First-principles data

We ran DFT-r2SCAN on ZnPbSeTe [P3m1] and found that its orientationally averaged effective hole mass (harmonic average) is 0.418 mₑ. When Y2AlN3 [R3, #146] is calculated with DFT-PBEsol (remark: doubtful), the orientationally averaged effective hole mass (harmonic average) is 0.878 mₑ. We ran PBE+D3(BJ) on MgZnBr4 [P2/m, #10] and found that its orientationally averaged effective hole mass (harmonic average) is 1.125 mₑ, its polycrystalline shear modulus in the Voigt-Reuss-Hill approximation is 11.46 GPa, its modulus of elasticity (Hill average) is 29.24 GPa and its isotropic Poisson ratio (VRH) is 0.276. When NaInO2 [R-3m, #166] (+2% uniaxial strain along [11-20]) is calculated with revPBE+D3(BJ) (remark: doubtful), the orientationally averaged effective hole mass (harmonic average) is 1.696 mₑ. We ran DFT-r2SCAN on K2NiF4-type Sr2SnO4 [I4/mmm, #139] (+1% biaxial strain in the (001) plane) and found that its orientationally averaged effective hole mass (harmonic average) is 1.397 mₑ, its E_strain is 1.877 meV atom⁻¹ and its half-trace of the in-plane stress tensor (compression negative) is 2.228 GPa. We ran DFT-r2SCAN on LaYAlGaO6 [R3, #146] (+3% biaxial strain in the (0001) plane) and found that its orientationally averaged effective hole mass (harmonic average) is 1.127 mₑ. We ran DFT (LDA) on Sc2AlN3 [P-3m1, #164] (remark: doubtful: the gap is so narrow that the bands may be inverted) and found that its orientationally averaged effective hole mass (harmonic average) is 0.432 mₑ. When La3NbO7 [Cmcm, #63] (-2.4% uniaxial strain along [100]) is calculated with DFT (LDA), the orientationally averaged effective hole mass (harmonic average) is 2.256 mₑ, the E_strain is 4.565 meV atom⁻¹ and the σ_uniaxial (tensile > 0) is -4.109 GPa.